DFT results

HSE06-D3(BJ)//r2SCAN+rVV10 predicts that the etch step (*O)3SiF + HF(g) → (*O)2SiF2 + *OH (HF breaking the Si-O back bond, with a neighbouring group of the surface as the proton's relay) on amorphous SiO2 with 1.4 free OH per nm² (at the Si that starts bonded to F at 1.58, O at 1.63, O at 1.63 and O at 1.65 Å, whose 1.63 Å bond breaks, 1.45 nm² cell) (remark: one patch of a glass that a learned potential made; one site of one small amorphous model; other bonds change too; the product has a lower form; the surface is metastable, as it has a lower form) has a computed Eg of the thin slab with adsorbed products, surface states included of 6.84 eV. rev-vdW-DF2 predicts that the elementary step Mo(HF)N* → MoN* + HF* on the Mo/N termination of β-Mo2N(001) (remark: this method missed its lab check) has an energy barrier for the surface reaction from the adsorbed initial state of 0.29 eV. r2SCAN on r2SCAN+rVV10 geometries predicts that a Zr atom (bonded to 4 N) of gaseous tetrakis(dimethylamido)zirconium (Zr(NMe2)4) (isolated molecule) has a Zr Bader charge (ground state) of 2.34 e and a Bader charge on Zr in the core-hole state, including the charge of the hole of 2.23 e. RPBE on rescaled r2SCAN geometries predicts that a free-standing (110) slab, 0.22 nm thick, of cubic wolfram (W) in Im-3m (1 atomic layer, 300 K, current along [001]) (remark: not checked against measurements) has a Sharvin conductance per unit width with EF shifted by -0.2 eV of 9.56 G₀/nm, a Sharvin conductance per unit width with EF shifted by -0.1 eV of 9.82 G₀/nm, a Sharvin conductance per unit width with EF shifted by +0.1 eV of 9.49 G₀/nm and a Sharvin conductance per unit width with EF shifted by +0.2 eV of 9.42 G₀/nm.